DFT results

Formula  Space group  Theory  Remark  Energy per atom referenced to the F-43m atomic arrangement [meV atom⁻¹]
tetragonal HfRuRhIn  P4/nmm  r2SCAN  -  -10.95
tetragonal CsTlRuBr6  P4/nmm  N12  doubtful: it includes the strain energy of another functional's geometry  -7.357
tetragonal NbIrCuAl  P4_2/mmc  PET-OMAD-S (machine-learned potential)  -  92.67
tetragonal LiZrPdAl  P4_2/mmc  PET-OMat-S (machine-learned potential)  -  137.9
IrRhZnAl  P-43m  AM05  doubtful: it includes the strain energy of another functional's geometry  -4.614
cubic NaLuRhSb  P-43m  SCAN  doubtful: it includes the strain energy of another functional's geometry  170.1
tetragonal RuFeCoGa  P4/nmm  HSE06  doubtful: it includes the strain energy of another functional's geometry  -9.046
tetragonal MgHfPtZn  P4/nmm  HSE12s  doubtful: it includes the strain energy of another functional's geometry  37.73